[r2SCAN meta-GGA] PtCo3 [Pm-3m]: volume = 12.2 Å³/atom
[r2SCAN meta-GGA] WTaCaC [Amm2]: volume = 19.5 Å³/atom